Simulation summary

r2SCAN+rVV10 gives ZrCuSiAs-type LaZnAsO (P4/nmm) a volume of 19 Å³/atom.